| crystal | space group | system | method | result |
|---|---|---|---|---|
| BaPdTeO6 | P312 | self-trapped hole | r2SCAN | E_trap 0.37 eV; trap level above the valence band edge 1.02 eV; energy cost of the lattice distortion 0.65 eV; hopping energy barrier E_hop 0.11 eV |
| TlAlSiO4 | Pnma | self-trapped electron | r2SCAN | E_trap 0.11 eV; depth of the level below the bottom of the conduction band 1.08 eV; energy cost of the lattice distortion 0.97 eV; hopping energy barrier E_hop 0.03 eV |
| rubidium chloroplatinate | Fm-3m | self-trapped electron polaron | r2SCAN+rVV10 | E_trap 0.26 eV; depth of the level below the bottom of the conduction band 1.16 eV; energy cost of the lattice distortion 0.90 eV |
| bismuth pyrotitanate | C2/m | self-trapped electron polaron | r2SCAN | E_trap 0.31 eV; depth of the level below the bottom of the conduction band 1.15 eV; energy cost of the lattice distortion 0.84 eV; hopping energy barrier E_hop 0.26 eV |